Simulation summary

Calculations on an O atom (bonded to 2 In and 1 Ga; 3.62 Å from the defect) at interstitial H (charge +1; as a hydroxyl; nearest metals Zn at 2.3 Å, Ga at 2.4 Å, Zn at 2.8 Å, In at 3.0 Å and Ga at 3.1 Å) in amorphous InGaZnO4 with r²SCAN (remark: not checked against measurements; a learned potential made the glass; the structure isn't a minimum in HSE06; includes a lasting rearrangement of the glass; without the cell's charged background, about 0.2 eV higher per unit of positive charge; with the core hole its sign may differ) yield an initial-state O 1s binding-energy shift (relative to its element's mean in the defect-free film) of -0.32 eV and an initial-state O 1s binding-energy shift (relative to the same atom without the defect) of 0.10 eV.